formula	case	method	remark	W 4f7/2 BE (vs. E_F, one-point calibration to experiment) [eV]	W 4f7/2 CLS relative to the substrate component [eV]	W 4f7/2 XPS shift due to initial-state effects, measured from the substrate's own peak [eV]	final-state term of ΔE_B(W 4f7/2) relative to the substrate peak [eV]
W(110) (clean surface)	surface W atom (bonded to 10 W, and to C of the adsorbate; level with the adsorbate-free surface's top heavy atom; one of 2 alike) beside the adsorbed product of the step AlMe2* → AlMe* + Me* (earlier: AlMe3 monomer dissociates at its bond to Me), θ = 0.88 nm⁻²	r2SCAN ΔSCF on r2SCAN+rVV10 geometries	its lab check passed, but had no case like this; the product may have lower forms	31.18	-0.21	-0.09	-0.12